Simulation summary

Q: What does r2SCAN+rVV10 give for 2H-MoSe2 (P63/mmc)?
A: The unit-cell edge length a is 3.309 Å and the c-axis length is 13.10 Å.
In the lab, it shows a = 3.288 Å (2H).

Task: estimate the MACE-MPA-0 (machine-learned potential) result for BiGe$_2$SbSe$_4$Te (No. 8).
Answer: highest phonon frequency at q = 0 for the cell used in the calculation 183.8 1/cm

Task: estimate the PW91 result for Al$_8$CuPtW$_2$ (No. 123).
Answer: electronic DOS in a window of about ±0.4 eV centered on the Fermi energy 0.175 states/eV per atom

Q: What does SevenNet-l3i5 (machine-learned potential) give for a neutral Cd-on-P antisite (next to 1 Cd and 3 Si) in CdSiP2 (P3m1) (36-atom cell, from the pure elements)?
A: The formation energy E$_f$ is 0.36 eV.